First-principles data

formula  case  theory  remark  result
aluminium nitride  Ru_i defect  DD-RSH-CAM  a lower state may be missing; this method missed its lab check on levels  zero phonon line (hole capture at charge +1) 3.89 eV; relaxation energy (hole capture at charge +1) 1.49 eV; mean phonon energy (hole capture at charge +1) 61 meV; classical barrier to nonradiative capture (hole capture at charge +1) 0.97 eV; emission peak if radiative (hole capture at charge +1) 2.40 eV; emission width at 300 K (hole capture at charge +1) 0.78 eV
Si0.5Ge0.5(100)-(2×1) with one H per dimer atom  etch step (*Ge)2(*SiH)GeH + H(g) → (*Ge)(*SiH)GeH2 + *Ge• (H• breaking the Ge-Ge back bond), 1.22 nm² surface cell  rev-vdW-DF2//r2SCAN+rVV10  not checked against measurements; one random arrangement of the alloy  reaction energy (from the separated reactants to the product) -1.19 eV